Calculated properties

NiV$_{2}$O$_{6}$ (C2/c), neutral vacancy on the oxygen sublattice ($\mathrm{v_{O}}$), O-rich; r²SCAN+U; E$_{f}$: 3.73 eV
Sr$_{3}$CaTi$_{4}$O$_{12}$(010) surface (Pm); r2SCAN; ionisation energy: 4.28 eV
Cu$_{3}$CrTe$_{4}$ (P$\bar{4}$3m); r2SCAN; volume: 25.6 Å^3/atom
Cu2BeSnTe4 (I-4); r²SCAN+rVV10; electron effective mass for density of states calculations: 0.36 m_0; DOS effective mass m$_{d}$* for holes: 0.98 m_0; smallest vertical gap to the next band up among states near the conduction band edge: 1.26 eV; lightest principal electron mass: 0.21 m_0; heaviest principal electron mass: 0.25 m_0; absolute CBM offset between spin channels: 0.00 eV
zinc blende BePo(110) surface; band alignment (HSE06, as a correction to r²SCAN+rVV10); energy difference E$_{C}$ − E(H⁺/H₂) at pH 7 (HSE06, vacuum scale): 1.20 eV; E(O₂/H₂O) − E$_{V}$ (HSE06, pH 7): -0.23 eV; HSE06 limiting driving force for water splitting at pH 7 on the most stable surface: -0.23 eV
Ag$_{2}$HgSe$_{2}$ (P2$_{1}$/c), neutral vacancy on the silver sublattice ($\mathrm{V_{Ag}}$), Ag-rich; r2SCAN; E$_{f}$: 0.91 eV
Ti4C3N (R-3m); r2SCAN; enthalpy of formation: -1.25 eV per atom
HfTa$_{3}$C$_{2}$(0001) surface (P$\bar{3}$m1); r2SCAN; r²SCAN adsorption energy of F: -2.588 eV